Calculated properties

[mBEEF] Gd3GaO6 (#8) (remark: doubtful: it includes the strain energy of another functional's geometry): ΔE_mix vs. C2/m Ga2O3 and C2/m Gd2O3 = 112.0 meV/atom